Simulation summary

compound & space group & theory & cell volume per atom [Å3/atom] \\
\hline
In$_{4}$Al$_{2}$AsSb$_{5}$ & P3m1 & AM05 & 31.9 \\
LaRh$_{2}$Zn$_{4}$ & I4/mmm & MACE-MPA-0 (machine-learned potential) & 17.0 \\